Calculated properties

Crystal  Space group  System  Method  Work function φ [eV]
WMo2Fe3Ge3  P3m1  (11-20) surface, no spin  DFT (r2SCAN)  4.5